Computed values

ordered K0.25Rb0.75AgSe in I4mm
functional: PET-MAD-S 1.6 (machine-learned potential)
formation energy: -0.79 eV atom⁻¹

HfAlSi in Fdd2
functional: DFT (r2SCAN)
formation energy: -0.32 eV atom⁻¹

CsYS2 in R3m
functional: DFT (r2SCAN)
cell volume per atom: 29.2 Å³ per atom

GaAl2P3 in P3m1, -2.4% biaxial strain in the (0001) plane
functional: DFT (r2SCAN)
ΔE vs. the undeformed cell: 15.97 meV/atom
⟨σ_∥⟩ (tension positive): -5.328 GPa

VIrCo in P63/mmc
functional: DFT (LDA)
remark: doubtful: it includes the strain energy of another functional's geometry
formation energy: -0.41 eV atom⁻¹

TiNi4 in I4/m
functional: EAM (force field)
remark: without LO-TO splitting
highest Γ-point phonon frequency: 326 1/cm

RhPSe in P213
functional: PBEsol+DMFT
largest persistent d-electron local moment in the paramagnet: 0.032 μB
largest instantaneous d-electron local moment: 1.178 μB

RbK3S2 in P-4m2
functional: DFT (r2SCAN)
minimum optical phonon frequency ω_min at the Γ point (imaginary modes negative): 67.44 1/cm

Zr2Si3C5 in I-4m2
functional: DFT-PBEsol
minimum optical phonon frequency ω_min at the Γ point (imaginary modes negative): 50.27 1/cm

SrSb2SnO6 in R3, uniaxially strained by +4.5% along [0001], zero transverse strain
functional: PET-OMAD-S+D3(BJ) (machine-learned potential)
remark: doubtful: it relaxed to a cell whose proportions differ from the given one's by over 8%
ΔE vs. the undeformed cell: 3.783 meV/atom
applied uniaxial stress (σ > 0 for tension): 0.755 GPa

CoPtNi4 in P2/m
functional: rVV10
magnetic moment: 0.78 μB per atom

AgCu2AsTe4 in I-42m, (001) plane strained biaxially by +1.6%
functional: hybrid DFT (HSE06)
remark: doubtful
calculated direct band gap: 0.284 eV

Zr4RuCu in Cmmm, +1% biaxial strain in the (100) plane, other dimensions held
functional: DFT-PBEsol
minimum optical phonon frequency ω_min at the Γ point (imaginary modes negative): 89.46 1/cm

Mg3Zn2Ag3 in P-62m
functional: DFT-PBEsol
density of states within about 0.2 eV of the Fermi energy: 0.307 states/eV per atom

Mg2CdHgTe4 in P3m1, +1% biaxial strain in the (0001) plane
functional: hybrid DFT (HSE06)
ε_⊥ (normal to the (0001) plane): -0.761 %

Sr2PtPd3 in R-3m
functional: DFT (r2SCAN)
cell volume per atom: 20.1 Å³ per atom

Ta4Nb3 in I4/mmm
functional: DFT-PBEsol
formation energy: 0.00 eV atom⁻¹

Y2MnV3Al4C2 in Fmmm
functional: PBEsol+DMFT
remark: not the ground state
calculated energy gap: 0.00 eV

V2SiSb3 in P-4m2
functional: DFT (r2SCAN)
cell volume per atom: 18.5 Å³ per atom

Sb2O5 in Fdd2, (001) plane strained biaxially by -1%
functional: PET-OMAD-S (machine-learned potential)
ΔE vs. the undeformed cell: 0.785 meV/atom
⟨σ_∥⟩ (tension positive): -0.876 GPa

RbAuC2 in P4/mmm, -1.5% strain applied along the [001] axis
functional: DFT-PBEsol
minimum optical phonon frequency ω_min at the Γ point (imaginary modes negative): 29.77 1/cm
average electronic part of the relative permittivity: 4.265
n_avg (long-wavelength limit, mean over directions): 2.065
birefringence Δn (n_e − n_o): 1.024

ordered Ta0.5Nb0.5As0.5P0.5 in Pc, (010) plane strained biaxially by +1.5%
functional: BLYP
ΔE vs. the undeformed cell: 8.059 meV/atom
⟨σ_∥⟩ (tension positive): 4.813 GPa

AuSn2In in I4/mmm
functional: DFT (r2SCAN)
formation energy: 0.13 eV atom⁻¹

ordered Ga0.2Al0.8N in I4/m, P = 8 GPa
functional: hybrid DFT (HSE06)
calculated energy gap: 5.09 eV